Computed values

Formula & System & Theory & Remark & est. post-escape outward K.E. of As (recoil energy 6.679 eV) [eV] & est. post-escape outward K.E. of As (recoil energy 6.915 eV) [eV] \\
\hline
GaAs(100)-(2×2), ending in As-S pairs & recoil ejection of As from the surface, kick along the outward normal to the As atom, which has 2 As-Ga and 1 As-S bonds to the surface and is outermost, 1.28 nm² cell at 0 K & r2SCAN molecular dynamics & not checked against measurements & 0.13 & 0.73 \\